Simulation summary

formula & system & functional & remark & Zn 2p core-level shift relative to the same atom in the defect-free structure [eV] \\
\hline
a-SiO2/a-InGaZnO4 stack (model 2) & Zn atom (bonded to 4 O at 1.86 to 2.21 Å; 2.7 Å from the defect's centre; 1.2 Å into the amorphous InGaZnO4 from the interface) at an O vacancy with added N (charge +5; 2.8 Å into the amorphous InGaZnO4 from the interface) in a stack & r²SCAN ΔSCF on HSE06 geometries & atoms' shifts narrowly missed their lab check; one small model of the interface; includes a wider rearrangement of the stack; an unsure alignment; atoms move off their sites; the defect has rebonded away from its first site & 1.41 \\